Simulation summary

Crystal  Case  Theory  Remark  Log10 of the forward rate constant in s⁻¹ (200 °C)  Log10 of the forward rate constant in s⁻¹ (300 °C)  Log10 of the forward rate constant in s⁻¹ (400 °C)  Log10 of the backward rate constant in s⁻¹ (300 °C, per site at unit coverages)  Log10 of the reaction probability per collision from the gas (300 °C)
H loss from AlH(CH3)2* to give Al(CH3)2* and H* on the Al-terminated (100) facet of RuAl already carrying 14.9 Al adatoms per nm²  surface cell area 1.07 nm²  harmonic transition-state theory on r2SCAN+rVV10//rev-vdW-DF2  the same calculation in rev-vdW-DF2 missed its lab check on clean surfaces' barriers; the barrier may be too high, as the path starts above the reactants' lowest state; the layer is metastable  9.2  9.8  10.2  10.7  0.0